DFT results

## Fe4Ni intermetallic (R-3m)
r2SCAN results
shear modulus: 83 GPa
Young's modulus: 216 GPa

## SnAs2S6 (R3)
r2SCAN+rVV10 results
shear modulus: 15 GPa
Young's modulus: 37 GPa

## MgZn3Se4 (I-42m)
r2SCAN+rVV10 results
shear modulus: 25 GPa
Young's modulus: 67 GPa

## Cu6AlGe (copper aluminum germanide) (Pmm2)
r2SCAN results
shear modulus: 58 GPa
Young's modulus: 154 GPa

## SrCa2Ag intermetallic (Cmcm)
r2SCAN results
shear modulus: 7 GPa
Young's modulus: 18 GPa

## Al3Si (Pm-3m)
r2SCAN results
shear modulus: 21 GPa
Young's modulus: 59 GPa

## ordered Mg0.2Zn0.8Te (I-4)
r2SCAN+rVV10 results
shear modulus: 22 GPa
Young's modulus: 57 GPa

## Tb3MgCd2 intermetallic (Cmmm)
r2SCAN results
shear modulus: 27 GPa
Young's modulus: 69 GPa

## ordered GeTe0.5Se0.5 (Pm)
r2SCAN+rVV10 results
shear modulus: 25 GPa
Young's modulus: 61 GPa

## Sr3In8Sn3 (Immm)
r2SCAN+rVV10 results
shear modulus: 15 GPa
Young's modulus: 41 GPa

## CuCo4GaSe8 (copper cobalt gallium selenide) (F-43m)
r2SCAN results
shear modulus: 51 GPa
Young's modulus: 130 GPa

## In11S16 (indium sulfide) (P-4m2)
r2SCAN results
shear modulus: 19 GPa
Young's modulus: 50 GPa

## Zr3C2S (P6_3/mmc)
r2SCAN results
shear modulus: 130 GPa
Young's modulus: 318 GPa

## AuCrSe2 (gold chromium selenide) (R-3m)
r2SCAN results
shear modulus: 24 GPa
Young's modulus: 64 GPa

## Sr2AsCl (R-3m)
r2SCAN+rVV10 results
shear modulus: 21 GPa
Young's modulus: 52 GPa

## Ba3AlSb3 (barium aluminum antimonide) (Cmce)
r2SCAN+rVV10 results
shear modulus: 18 GPa
Young's modulus: 45 GPa

## MgRh6As4 (magnesium rhodium arsenide) (P-6m2)
r2SCAN results
shear modulus: 56 GPa
Young's modulus: 154 GPa

## Na5Ca2 intermetallic (I4/mmm)
r2SCAN results
shear modulus: 4 GPa
Young's modulus: 10 GPa

## ScZrGe4 (scandium zirconium germanide) (Amm2)
r2SCAN results
shear modulus: 73 GPa
Young's modulus: 176 GPa

## Gd2W3O12 (Pbcn)
r2SCAN results
shear modulus: 15 GPa
Young's modulus: 40 GPa

## Ag3TaTe4 (silver tantalum telluride) (P-43m)
r2SCAN+rVV10 results
shear modulus: 11 GPa
Young's modulus: 27 GPa

## PbBi2Nb2O9 (Cmc21)
r2SCAN results
shear modulus: 42 GPa
Young's modulus: 104 GPa

## PrVO4 (I41/amd)
r2SCAN+rVV10 results
shear modulus: 39 GPa
Young's modulus: 108 GPa

## KCuSe (potassium copper selenide) (P6_3/mmc)
r2SCAN+rVV10 results
shear modulus: 27 GPa
Young's modulus: 67 GPa

## scandium orthoaluminate perovskite
r2SCAN+rVV10 results
shear modulus: 134 GPa
Young's modulus: 338 GPa
experimental value: shear modulus = 140 GPa (perovskite, isotropic aggregate value)

## Cu2AlBS4 (I-4)
r2SCAN+rVV10 results
shear modulus: 50 GPa
Young's modulus: 129 GPa

## ferrielectric copper indium phosphorus sulfide
r2SCAN+rVV10 results
shear modulus: 21 GPa
Young's modulus: 52 GPa

## Ti5ON4 (I4/m)
r2SCAN results
shear modulus: 179 GPa
Young's modulus: 442 GPa

## TlY5Te5 (thallium yttrium telluride) (Cm)
r2SCAN results
shear modulus: 27 GPa
Young's modulus: 68 GPa

## Rb2NaMnF6 (rubidium sodium manganese fluoride) (I4/mmm)
r2SCAN results
shear modulus: 27 GPa
Young's modulus: 67 GPa

## ScInTe3 (scandium indium telluride) (Pnma)
r2SCAN+rVV10 results
shear modulus: 14 GPa
Young's modulus: 35 GPa

## CsGeTaS5 (P-1)
r2SCAN+rVV10 results
shear modulus: 14 GPa
Young's modulus: 34 GPa